First-principles data

HSEsol run on LaAg4Zn (#216), Zr_La center, 1-in-4 replacement finished: density of states within about 0.4 eV of the Fermi level = 0.391 states/eV per atom
r2SCAN run on FePt2Ni (#123), Cu_Fe center, 1-in-8 replacement finished: substitution energy = 0.36 eV
PBEsol run on Co8Pt3 (C2/m), (100) surface, 3.9 Å film finished: surface energy = 2.76 J/m²
r²SCAN+SOC run on La2NiZn3 (Pmm2) finished: density of states within about 0.4 eV of the Fermi level = 0.806 states/eV per atom
PBEsol run on Ta2PdC (#166), N_i^× center, 28-atom supercell, referenced to the pure elements finished: formation energy = -0.29 eV
HSE12s run on InAlN2 (100) (#33), thickness t = 8.6 Å finished: ionization energy = 5.95 eV
HSE06 run on Li5PS (P4/mmm), neutral S vacancy, 56-atom cell, from the pure elements (remark: doubtful: it includes the strain energy of another functional's geometry) finished: formation energy = 4.67 eV
PBEsol run on potassium hexafluoroiridate(V) (#166) finished: formation energy = -1.93 eV per atom
rVV10 run on FeRhSe2 (#115), 2D form, number of layers: 1 finished: density of states within about 0.2 eV of the Fermi level = 0.490 states/eV per atom
PBEsol run on BaIr (P63/mmc), neutral Ir vacancy, 32-atom cell (remark: doubtful) finished: density of states within about 0.4 eV of the Fermi level = 0.695 states/eV per atom
HSE06 run on Ti3SiO8 (#6), Hf_Ti center (site 3 of 3), 1-in-6 replacement finished: lattice constant a = 5.851 Å, lattice constant b = 3.696 Å, lattice constant c = 8.788 Å, mean distance from the doped site to its 5 nearest neighbours = 2.001 Å, change in volume per atom = 3.408 %
MACE-MPA-0 (machine-learned potential) run on ZnHg3Se4 (Cm) finished: bulk modulus = 42 GPa
r2SCAN run on Mg4Au2Sn (#166), V_Sn^× center, 28 atoms per supercell finished: mean outward shift of the defect site's first shell of neighbours = -0.123 Å, largest shift of a host atom = 0.248 Å
r2SCAN run on NiCuZnAl (110) (#216), thickness t = 6.1 Å finished: surface energy = 1.54 J/m²
PBEsol run on Ir3Ni7 (#12), V_Ni^× center (site 2 of 4), 30 atoms per supercell finished: density of states within about 0.4 eV of the Fermi level = 1.705 states/eV per atom
SCAN run on Sn6Ge7Si3 (Pm), neutral Ge vacancy (site 2 of 7), 32-atom cell, from the pure elements (remark: doubtful: it includes the strain energy of another functional's geometry) finished: formation energy = 1.82 eV
r2SCAN run on In6Ga2As5Sb3 (Cm), neutral Sb-on-As antisite (site 5 of 5), 32-atom cell, from the pure elements finished: formation energy = 0.47 eV
r²SCAN+rVV10 run on Na4CoO4 (P-1) (remark: not the ground state) finished: largest spin moment on one atom = 3.066 μB
r2SCAN run on V3Mo3Sb2 (#155), W_Mo center, 1-in-12 replacement finished: density of states within about 0.4 eV of the Fermi level = 0.610 states/eV per atom
WC run on FeCo5Al6 (010) (#65), thickness t = 12.0 Å finished: density of states within about 0.2 eV of the Fermi level = 0.735 states/eV per atom
PBEsol run on BaAg2Al, (11-20) surface slab, ca. 11 Å thick, in the ordered crystal's own setting, outermost Ag sites occupied by Cu finished: mean distance to the nearest neighbour = 2.747 Å, height between the outermost atoms = 9.252 Å, distance from a replaced site to the nearest atom of the rest of the film = 2.429 Å
LDA run on RuIn3, (100) surface slab, approx. thickness 7 Å, Pb instead of the outermost In finished: calculated band gap = 0.00 eV
PBEsol run on Ti2FeCoSb2 (#115) finished: density of states within about 0.4 eV of the Fermi level = 1.011 states/eV per atom, spin polarisation near the Fermi level = -24.74 %, largest spin moment on one atom = 0.791 μB
MS0 run on InGaAs2, (110) surface slab, approx. thickness 8 Å, Sb instead of the outermost As finished: electron affinity = 3.81 eV
r2SCAN run on Ni4S (001) (#114), thickness t = 7.5 Å finished: work function = 4.46 eV
r2SCAN run on C15 TaCo2 (#227), Cr_Ta center, 1-in-8 replacement finished: substitution energy = 0.39 eV
r2SCAN run on LaYSbO2 (100) (#107), thickness t = 5.9 Å finished: mean distance to the nearest neighbour = 2.367 Å, distance between the film's outermost nuclei = 4.092 Å, shortest distance between two atoms = 2.109 Å
PET-OMAD-S+D3(BJ) (machine-learned potential) run on In2Ga2Se3Te (Pm), sheet, 1 layer finished: cleavage energy = 0.44 J/m²
HSE06 run on Fe4Co7Pt3 (#99), Ag_Fe center (site 1 of 4), 25% Ag doping finished: density of states within about 0.4 eV of the Fermi level = 0.293 states/eV per atom, spin polarisation near the Fermi level = -28.74 %, net spin moment of the cell = 24.97 μB, largest spin moment on one atom = 3.304 μB
r2SCAN run on Y3Zn2Ga (#123), Y_Zn^× center, 24 atoms per supercell finished: density of states within about 0.4 eV of the Fermi level = 0.851 states/eV per atom
HSE06 run on Pb4SSeTe2 (010) (#8), thickness t = 8.8 Å finished: calculated band gap = 1.39 eV
r2SCAN run on MgCd2HgTe4 (#6), S_Te center (next to 1 Cd, 2 Hg and 1 Mg), 1-in-16 replacement finished: substitution energy = -0.27 eV